{"formula": "Sb-for-Si substitution in layer 2 of a-Ti0.50Si0.50/Si interface sample 17 (site 3, NN: 1 Ti + 4 Si)", "xc": "HSE06 with spin–orbit coupling", "impurity segregation energy from the bulk [eV]": -0.674, "electron barrier height shift [eV]": -0.188}
{"formula": "Ge migration along the O-Si⁴⁺-O path at the Si(110)/SiO2 interface under +3.0% strain (model D, around site 20, Si-O-Si angles 140° and 144°)", "xc": "PET-MAD (a learned potential)", "total-energy change for the migration step [eV]": -0.921, "diffusion barrier [eV]": 1.38}